[HISS] ferroelectric orthorhombic hafnium oxide, V_{Hf} center, total magnetic moment 1 μB for q = -1 and 0 μB for q = -2: mass-weighted structural difference ΔQ = (Σ mi ΔR_i²)^½ between charge states -1 and -2 = 2.96 amu^½ Å, largest shift in atomic position between the relaxed -1 and -2 charge states = 0.23 angstrom
[r2SCAN] diamond cubic Si (space group Fd-3m), Sn on Si's site next to a vacancy of Si, net spin 1 μB at charge -1 and 0 μB at charge -2 (remark: it has rearranged away from the named sites; one charge would lose its carrier to a band): mass-weighted structural difference ΔQ = (Σ mi ΔR_i²)^½ between charge states -1 and -2 = 0.56 amu^½ Å, largest shift in atomic position between the relaxed -1 and -2 charge states = 0.03 angstrom